First-principles data

compound  case  theory  remark  result
aqueous Si-O scission with the HF/H₃O⁺ pair as the etchant (Si(OH)₃-OSi(OH)F₂ cluster for SiO₂)  3 additional explicit water molecules, 1 M preassociated etchant, associative pathway  PBE0-D3(BJ)/SMD//B3LYP-D4  this method missed its lab check; the change with temperature is unreliable  base-10 logarithm of the per-bond Eyring rate in s⁻¹ at 80 °C and a pre-associated etchant concentration of 1 mol L⁻¹ 2.3
amorphous InGaZnO4 of low density (5.53 g/cm³)  In atom (neighbours O at 2.06, 2.09, 2.28, 2.37 and 2.39 Å; H at 1.91 Å; nearest metal Zn at 3.15 Å; 1.91 Å from the defect) at an O vacancy holding one H (charge +1; as H on metal; the missing O was bonded to 2 In and 1 Zn; nearest metals In at 2.1 Å, In at 2.1 Å, Zn at 2.7 Å, Zn at 3.6 Å and Zn at 3.6 Å)  HSE06 ΔSCF on r2SCAN geometries  not checked against measurements; a learned potential made the glass; without the cell's charged background, about 0.2 eV higher per unit of positive charge  In 3d binding energy relative to the average for indium in the defect-free film 0.19 eV